DFT results

## gas-phase dissociative ionization e⁻ + Ni(OMe)2 → Ni(OMe) + OCH3⁺ (rearranged) + 2 e⁻
PBE0-D3(BJ)//ωB97X-D3(BJ) results
remark: not checked against measurements
thermochemical threshold at 0 K: 10.96 eV

## pair of neutral Ne and W atoms in vacuum, for the lowest state found, signed by the polarity of the tungsten end
scalar-relativistic r²SCAN results
dipole moment at a separation of 1.2 Å: -2.19 D
dipole moment at a separation of 1.3 Å: -3.16 D
dipole moment at a separation of 1.4 Å: -2.66 D
dipole moment at a separation of 1.5 Å: -2.36 D
dipole moment at a separation of 1.6 Å: -2.20 D
dipole moment at a separation of 1.8 Å: -2.14 D

## beta-Si3N4 in P63/m, P on Si's site next to a vacancy of N, charge +1, spin 1/2, on the N site with 3 Si at a mean 1.74 Å, about C1 symmetry, nucleus: Si with 4 N at 1.72 to 1.75 Å, 2.91 Å from the atom with the most spin
DFT-HSE06 results
remark: this charge is never the stable one; the isotropic part lacks core polarization
isotropic HFCC of ²⁹Si: -22.2 MHz
axial component b of the ²⁹Si hyperfine tensor (A∥ = a + 2b): -1.99 MHz

## non-crystalline InGaZnO4, O atom (bonded to 1 In, 1 Ga and 2 Zn; 2.76 Å from the defect) at an O vacancy (charge 0; the missing O was bonded to 1 In, 1 Ga and 2 Zn; nearest metals In at 1.7 Å, Zn at 1.9 Å, Zn at 2.1 Å, Ga at 2.6 Å and In at 3.3 Å)
DFT-r2SCAN results
remark: not checked against measurements; a learned potential made the glass; with the core hole its sign may differ
initial-state O 1s core-level binding energy shift relative to the O average in the defect-free film: 0.20 eV
initial-state ΔBE(O 1s) vs. the same atom without the defect: 0.07 eV